First-principles data

Q: What does PBEsol give for a (11$\bar{2}$0) slab of BaSr$_2$Mg$_2$In$_2$ (space group No. 166) (t$_{film}$ = 7.8 Å)?
A: The mean density of states in a window of roughly ±0.2 eV centred on E$_F$ is 1.053 states/eV per atom.